Q: What does LDA give for intermetallic Ru₅Be₃ (space group I4/mcm, no. 140)?
A: The ρ is 10.03 g/cm3 and the DOS at the Fermi level is 1.30 per eV per atom.

Task: estimate the r2SCAN result for intermetallic RbNaAu₅ (space group R-3m, no. 166).
Answer: ρ 9.63 g/cm3, energy relative to competing phases 100 meV/atom, cohesive energy of the solid 2.93 eV per atom and DOS at the Fermi level 0.18 per eV per atom

Q: What does r²SCAN+rVV10 give for EuZnSn (space group Imm2)?
A: The ρ is 7.57 g/cm3, the energy relative to competing phases is 50 meV/atom, the cohesive energy of the solid is 3.12 eV per atom and the DOS at the Fermi level is 0.49 per eV per atom.

Q: What does PBE give for BaNdRu₂O₆ (barium neodymium ruthenium oxide) (space group P4/mmm, no. 123)?
A: The ρ is 7.55 g/cm3, the energy relative to competing phases is 137 meV/atom and the DOS at the Fermi level is 0.31 per eV per atom.

Task: estimate the r²SCAN+U+rVV10 result for Cr(OH)Br₂·H₂O (space group Cm, no. 8).
Answer: ρ 3.69 g/cm3 and energy relative to competing phases 47 meV/atom

Q: What does r2SCAN give for Ba₂InOsO₆ (barium indium osmium oxide) (space group Fm-3m, no. 225)?
A: The ρ is 8.03 g/cm3, the energy relative to competing phases is -50 meV/atom and the cohesive energy of the solid is 5.39 eV per atom.

Task: estimate the r²SCAN+rVV10 result for Mn₂ZnAs₂ (manganese zinc arsenide) (space group P4₂/nmc, no. 137).
Answer: ρ 5.45 g/cm3, energy relative to competing phases 31 meV/atom and cohesive energy of the solid 3.28 eV per atom

Q: What does PBE give for MnV₂F₆ (manganese vanadium fluoride) (space group P4₂/mnm, no. 136)?
A: The ρ is 3.85 g/cm3, the energy relative to competing phases is 144 meV/atom and the cohesive energy of the solid is 4.82 eV per atom.

Task: estimate the PBE result for intermetallic CeMgPt (space group P-62m, no. 189).
Answer: ρ 8.88 g/cm3, energy relative to competing phases -56 meV/atom, cohesive energy of the solid 4.63 eV per atom and DOS at the Fermi level 2.04 per eV per atom

Q: What does r2SCAN give for Cs₂VP₂ (cesium vanadium phosphide) (space group Ibam, no. 72)?
A: The ρ is 3.70 g/cm3, the energy relative to competing phases is -56 meV/atom, the cohesive energy of the solid is 3.24 eV per atom and the DOS at the Fermi level is 0.05 per eV per atom.

Task: estimate the r2SCAN result for intermetallic La₂CdAl₃ (space group Pmma, no. 51).
Answer: ρ 5.60 g/cm3, energy relative to competing phases 20 meV/atom, cohesive energy of the solid 3.77 eV per atom and DOS at the Fermi level 0.56 per eV per atom

Q: What does r2SCAN give for MnCrS₂ (manganese chromium sulfide) (space group Pnnm, no. 58)?
A: The ρ is 4.22 g/cm3, the energy relative to competing phases is 58 meV/atom and the cohesive energy of the solid is 4.12 eV per atom.

Q: What does r2SCAN give for Na2Nb3O6 (space group P-62m)?
A: The ρ is 5.28 g/cm3, the cohesive energy of the solid is 6.05 eV per atom and the DOS at the Fermi level is 0.19 per eV per atom.

Q: What does PBE+U give for LiVPO₄ (space group Cmcm, no. 63)?
A: The ρ is 3.47 g/cm3.

Task: estimate the r2SCAN result for NaBa2NpO6 (space group Fm-3m).
Answer: ρ 6.69 g/cm3, energy relative to competing phases -20 meV/atom and cohesive energy of the solid 5.55 eV per atom

Task: estimate the r2SCAN result for Pa₂O₄S (space group R-3m, no. 166).
Answer: ρ 8.59 g/cm3, energy relative to competing phases 68 meV/atom and cohesive energy of the solid 7.26 eV per atom